Calculated properties

Crystal, Symmetry, Theory, Remark, Result
HfTi2Ga, P4/mmm, PBEsol+DMFT, -, largest long-lived d-shell local moment in the paramagnetic state 0.215 μ_B; maximum equal-time d-shell moment 1.653 μ_B; quasiparticle mass enhancement 1.188
Cr2Co, Fd-3m, mBEEF, "doubtful: the average over energy may be far from the value at the Fermi level itself, and can even change the other way", D(E) averaged from about 0.2 eV below to about 0.2 eV above EF 0.867 states/eV per atom